[r²SCAN+rVV10] In2Se2S (I41md): ΔE_f = -0.62 eV per atom
[r²SCAN+U] SrMoF7 (P21): ΔE_f = -3.22 eV per atom
[r2SCAN] Sr2AlRuO6 (Fm-3m): ΔE_f = -2.62 eV per atom
[r2SCAN] orthorhombic bismuth titanium oxide Bi3TiO7 (C2221, orthorhombic): ΔE_f = -1.75 eV per atom
[r2SCAN] cubic Ti4ON3 (Pm-3m, cubic): ΔE_f = -2.10 eV per atom
[r2SCAN] Na4IrO4 (I4/m): ΔE_f = -1.44 eV per atom
[r²SCAN+rVV10] orthorhombic AsO2 (Pnma, orthorhombic): ΔE_f = -1.28 eV per atom [experiment: As2O4 (phase not stated): formation enthalpy -189.7 kcal/mol (298 K)]
[r2SCAN] Ca5Ge3O11 (P-1): ΔE_f = -2.72 eV per atom